{"compound": "tetragonal InIr2Ti2", "space_group": "P4/mbm, tetragonal", "system": "neutral Ti vacancy defect (Vac_Ti), 30-atom supercell, elemental reference states", "method": "r2SCAN+SOC", "remark": "doubtful: it includes the strain energy of another functional's geometry", "ΔEf [eV]": 3.83}
{"compound": "PbCdSn2S4", "space_group": "Pm", "system": "sheet, 2 layers", "method": "r2SCAN+rVV10", "remark": "doubtful", "vacuum work function [eV]": 2.93}
{"compound": "tetragonal O8Sr7Ta", "space_group": "I4/mmm, tetragonal", "system": "two widely spaced dopants", "method": "r2SCAN0", "remark": "doubtful: the moment doesn't fit the electron count, so bands are partly filled on this k-mesh", "calculated largest spacing between adjacent energy levels near the Fermi level [eV]": 2.852, "calculated HOMO-LUMO energy gap ΔEHL [eV]": 0.000, "total spin magnetic moment of the cell [μB]": 1, "largest single-site spin moment (m_max) [μB]": 0.481}
{"compound": "tetragonal GeNi6Te2", "space_group": "I4mm, tetragonal", "system": "(100) surface, 7.4 Å thick", "method": "HSEsol", "vacuum work function [eV]": 4.71}
{"compound": "monoclinic GeSc5Se5", "space_group": "C2/m, monoclinic", "method": "r²SCAN", "density of states within about 0.4 eV of the Fermi energy [states/eV per atom]": 0.242}
{"compound": "tetragonal In2TaTi3", "space_group": "P4/mmm, tetragonal", "method": "r2SCAN+SOC", "density of states within about 0.4 eV of the Fermi energy [states/eV per atom]": 0.799}
{"compound": "orthorhombic AuO3Ra2", "space_group": "Immm, orthorhombic", "system": "(100) surface, 7.7 Å thick", "method": "HSE06", "density of states within about 0.2 eV of the Fermi energy [states/eV per atom]": 0.215}
{"compound": "orthorhombic As2C2NbTi5", "space_group": "Amm2, orthorhombic", "method": "PET-MAD-S 1.6 (machine-learned potential)", "cell volume per atom [Å3/atom]": 13.8}